Crystal, Space group, System, Theory, Remark, Result
monoclinic bismuth arsenide (Bi7As3), #8, -1% biaxial strain in the (010) plane, GGA-PBE, -, energy relative to the unstrained structure 1.565 meV/atom; average in-plane stress (tensile positive) -0.537 GPa
monoclinic intermetallic InAl5, #12, +4.5% uniaxial strain along [001], SevenNet-l3i5 (machine-learned potential), -, energy relative to the unstrained structure 2.878 meV/atom; uniaxial stress (tension positive) 0.859 GPa
monoclinic ordered Rb0.5Na0.5HO, #6, +1% biaxial strain in the (001) plane, SevenNet-0 (machine-learned potential), -, energy relative to the unstrained structure 0.445 meV/atom; average in-plane stress (tensile positive) 0.408 GPa
monoclinic Bi3SbTe6, #6, "+3% biaxial strain in the (001) plane, other dimensions held", PBE+D3(BJ), -, energy relative to the unstrained structure 16.25 meV/atom; average in-plane stress (tensile positive) 2.446 GPa
rhombohedral lanthanum nickel zinc oxide (La2NiZnO6), #148, +1.5% uniaxial strain along [0001], MACE-MPA-0 (machine-learned potential), -, energy relative to the unstrained structure 1.471 meV/atom; uniaxial stress (tension positive) 2.598 GPa
HfZrO4, P21/m, -1.6% biaxial strain in the (001) plane, PET-OMat-S+D3(BJ) (machine-learned potential), -, energy relative to the unstrained structure 5.389 meV/atom; average in-plane stress (tensile positive) -4.975 GPa
trigonal AlBP2, #156, -2% biaxial strain in the (0001) plane, GGA-PBEsol, -, energy relative to the unstrained structure 9.781 meV/atom; average in-plane stress (tensile positive) -5.084 GPa
monoclinic ordered Si0.5Ge2.5N4, #6, -0.5% uniaxial strain along [010], GGA-PBEsol, -, energy relative to the unstrained structure 0.402 meV/atom; uniaxial stress (tension positive) -1.974 GPa
tetragonal BiOBr, P4/nmm, +1.5% uniaxial strain along [100], MACE-MPA-0+D3(BJ) (machine-learned potential), -, energy relative to the unstrained structure 1.278 meV/atom; uniaxial stress (tension positive) 1.329 GPa
trigonal intermetallic Fe2Ni, #164, -1% biaxial strain in the (0001) plane, EAM (force field), -, energy relative to the unstrained structure 2.302 meV/atom; average in-plane stress (tensile positive) -3.322 GPa
TiBiFe2O6, R3, "+2% biaxial strain in the (0001) plane, other dimensions held", CHGNet 0.3.0 (machine-learned potential), -, energy relative to the unstrained structure 8.795 meV/atom; average in-plane stress (tensile positive) 5.632 GPa
Y2CdP2Br2, R3m, +1.5% biaxial strain in the (0001) plane, PET-MAD-S 1.6 (machine-learned potential), -, energy relative to the unstrained structure 3.763 meV/atom; average in-plane stress (tensile positive) 1.347 GPa
rhombohedral intermetallic Nb7Co6, #166, +2% biaxial strain in the (0001) plane, PET-MAD-S 1.6 (machine-learned potential), -, energy relative to the unstrained structure 11.29 meV/atom; average in-plane stress (tensile positive) 6.249 GPa
orthorhombic MnCoSi, Pnma, +1.5% shear strain between [010] and [100], MACE-MPA-0 (machine-learned potential), -, energy relative to the unstrained structure 1.129 meV/atom; σ_shear 2.017 GPa
trigonal K2BiAsSnS6, #143, +2% biaxial strain in the (0001) plane, PET-OMat-S (machine-learned potential), -, energy relative to the unstrained structure 5.064 meV/atom; average in-plane stress (tensile positive) 1.421 GPa
rhombohedral ordered GaTe0.25Se0.5S0.25, #160, +1.2% biaxial strain in the (0001) plane, CHGNet 0.3.0+D3(BJ) (machine-learned potential), -, energy relative to the unstrained structure 0.665 meV/atom; average in-plane stress (tensile positive) 0.434 GPa
rhombohedral PbSi4C5, #160, +0.5% uniaxial strain along [0001], GGA-PBE, -, energy relative to the unstrained structure 0.372 meV/atom; uniaxial stress (tension positive) 2.076 GPa
TaNb5AsP5, Cm, "+2.25% biaxial strain in the (010) plane, other dimensions held", GGA-PBEsol, -, energy relative to the unstrained structure 20.70 meV/atom; average in-plane stress (tensile positive) 9.116 GPa
hexagonal ordered In0.5Ga0.5Se0.5Te0.5, #187, +0.5% biaxial strain in the (0001) plane, PET-OMat-S+D3(BJ) (machine-learned potential), -, energy relative to the unstrained structure 0.379 meV/atom; average in-plane stress (tensile positive) 0.395 GPa
trigonal ordered GaAs0.5Sb0.5, #156, "+3% biaxial strain in the (0001) plane, other dimensions held", r2SCANh, doubtful: it includes the strain energy of another functional's geometry, energy relative to the unstrained structure 41.33 meV/atom
monoclinic niobium aluminum nitride (Nb4AlN5), #12, -3% biaxial strain in the (100) plane, GGA-PBE, doubtful, energy relative to the unstrained structure 23.23 meV/atom
monoclinic iron gallium phosphide (Fe2GaP), #4, +3% biaxial strain in the (001) plane, PET-OMat-S (machine-learned potential), -, energy relative to the unstrained structure 13.87 meV/atom; average in-plane stress (tensile positive) 5.888 GPa
rhombohedral ordered BiSbSe1.5Te1.5, #160, +1% uniaxial strain along [11-20], PET-OMAD-S+D3(BJ) (machine-learned potential), -, energy relative to the unstrained structure 0.309 meV/atom; uniaxial stress (tension positive) 0.361 GPa
β-sodium disulfide, -, -1.5% biaxial strain in the (11-20) plane, PBE+D3, -, energy relative to the unstrained structure 1.843 meV/atom; average in-plane stress (tensile positive) -0.781 GPa
MgHgS2, R3m, "+3% biaxial strain in the (0001) plane, other dimensions held", DFT-LDA, -, energy relative to the unstrained structure 17.55 meV/atom; average in-plane stress (tensile positive) 3.986 GPa
monoclinic indium gallium antimonide (In5GaSb6), #12, +3.6% shear strain between [010] and [001], PET-OMat-S (machine-learned potential), -, energy relative to the unstrained structure 0.222 meV/atom; σ_shear 0.050 GPa
ScCu2InO4, C2/m, +2.4% biaxial strain in the (100) plane, PBE+U, -, energy relative to the unstrained structure 8.946 meV/atom; average in-plane stress (tensile positive) 4.173 GPa
trigonal bismuth telluride (Bi2Te), #164, +0.75% biaxial strain in the (0001) plane, PBE+D3, -, energy relative to the unstrained structure 0.310 meV/atom; average in-plane stress (tensile positive) 0.269 GPa
rhombohedral intermetallic Pd4Ni3, #166, +1% biaxial strain in the (0001) plane, MACE-MPA-0 (machine-learned potential), -, energy relative to the unstrained structure 2.515 meV/atom; average in-plane stress (tensile positive) 2.859 GPa
BN, P-6m2, +1.5% uniaxial strain along [11-20], GFN1-xTB (tight binding), -, energy relative to the unstrained structure 4.870 meV/atom; uniaxial stress (tension positive) 11.15 GPa
rock-salt lutetium monosulfide, -, -1% biaxial strain in the (110) plane, PBE+D3(BJ), -, energy relative to the unstrained structure 2.095 meV/atom; average in-plane stress (tensile positive) -1.942 GPa
monoclinic Ga6AsSb5, #8, -1% biaxial strain in the (001) plane, PET-MAD-S 1.6 (machine-learned potential), -, energy relative to the unstrained structure 1.989 meV/atom; average in-plane stress (tensile positive) -1.158 GPa